Simulation summary

ordered In<sub>0.2</sub>Ga<sub>0.8</sub>As<sub>0.4</sub>Sb<sub>0.6</sub> (space group #119), Sn<sub>Sb</sub> center (next to 4 Ga), 1 of 15 replaced
functional: DFT-HSE06
energy of substitution: 1.21 eV

tetragonal PTO (space group #99), Ru<sub>Pb</sub> center, 1 of 8 replaced
functional: DFT-HSE06
remark: doubtful: it includes the strain energy of another functional's geometry
energy of substitution: 2.42 eV

NbW3Se6Te2 (space group Pm), Ta substituting for W (site 1 of 3), 1 in 6
functional: r²SCAN+rVV10
energy of substitution: -0.96 eV

GdPdCd (space group P31m), Pt substituting for Pd (next to 6 Cd and 3 Gd), 1 in 9
functional: MACE-MPA-0 (machine-learned potential)
energy of substitution: -0.34 eV

zinc telluride, Rh<sub>Zn</sub> center, 1 of 16 replaced
functional: DFT-HSE06
remark: doubtful: it includes the strain energy of another functional's geometry
energy of substitution: 1.61 eV

YRuP (space group #189), Au<sub>Ru</sub> center, 1 of 9 replaced
functional: r²SCAN+rVV10
energy of substitution: 0.71 eV

CsCl-type IrAl, Ge<sub>Ir</sub> center, 1 of 16 replaced
functional: BLYP
remark: doubtful: it includes the strain energy of another functional's geometry
energy of substitution: 3.55 eV

TiIrZn<sub>2</sub> (space group #216), Ta<sub>Ti</sub> center, 1 of 8 replaced
functional: DFT-PBEsol
energy of substitution: 0.62 eV

InGaN2 (space group Pm), Cd substituting for Ga (site 2 of 3), 1 in 6
functional: DFT-HSE06
remark: doubtful: it includes the strain energy of another functional's geometry
energy of substitution: 4.06 eV

Sc<sub>2</sub>VRh<sub>5</sub>B<sub>2</sub> (space group #127), Nb<sub>V</sub> center, 1 of 4 replaced
functional: r²SCAN+rVV10
remark: doubtful: it includes the strain energy of another functional's geometry
energy of substitution: -0.03 eV

CdSn2Te3 (space group I4/mmm), Bi substituting for Sn, 1 in 10
functional: DFT-PBEsol
energy of substitution: 0.27 eV

Cu3Au-type TiPt<sub>3</sub>, Pd<sub>Ti</sub> center, 1 of 8 replaced
functional: DFT-HSE06
energy of substitution: 2.97 eV